SiH2SiH2* → 2 SiH2* on the Si-terminated TiSi(210) surface (b < c < a) / rev-vdW-DF2 (remark: the saddle has no imaginary mode on a rigid slab) / Si–Si distance at the transition state (breaking bond) 3.53 Å / net adsorbate charge at the transition state from Bader analysis -0.77 e / E_ZPE(TS) − E_ZPE(IS) -0.04 eV
the reaction SiH3SiHSiH3* → SiH3SiH* + SiH3* on Si-terminated hexagonal MoSi2(10-11) / rev-vdW-DF2 (remark: a lower path, on which other bonds change too, may exist; the barrier may be far too high, as the path may not begin at the reactant's lowest pose) / Si–Si distance at the transition state (breaking bond) 2.72 Å / magnitude of the TS imaginary frequency with the slab atoms held fixed 86 1/cm / net adsorbate charge at the transition state from Bader analysis 0.02 e / E_ZPE(TS) − E_ZPE(IS) 0.01 eV